Crystal & Symmetry & Method & Result \\
\hline
CaNi$_{4}$As$_{2}$ & P4$_{2}$/mnm, #136 & DFT-r2SCAN & 3d-projected local density of states at the Fermi level per eV per calcium atom 0.33; 3d-projected local density of states at the Fermi level per eV per nickel atom 0.84; 4s-projected local density of states at the Fermi level per eV per arsenic atom 0.026; 4p-projected local density of states at the Fermi level per eV per arsenic atom 0.47 \\
VCo$_{3}$ & P6$_{3}$/mmc, #194 & DFT-r2SCAN & 3d-projected local density of states at the Fermi level per eV per vanadium atom 0.29; 3d-projected local density of states at the Fermi level per eV per cobalt atom 0.82 \\